First-principles data

When BaSrTi$_2$O$_6$ in Fm$\bar{3}$m, no. 225 (uniaxially strained by -3% along [111]) is calculated with rigid-ion Morse (force field), the volume per atom is 12.2 Å³/atom.

We ran DFT-PBE on PtPdAuIn in Pmm2, no. 25 (-1% (001) biaxial strain) and found that its volume per atom is 17.1 Å³/atom.

When In$_2$BSbAs$_2$ in Imm2, no. 44 (-2.25% biaxial strain parallel to (001), zero out-of-plane strain) is calculated with RPBE, the computed smallest direct gap is 0.387 eV.

When MnFePtNi5 in P4/mmm (-1% biaxial strain in the (100) plane) is calculated with DFT-PBEsol, the magnetization M is 1.21 Bohr magnetons per atom.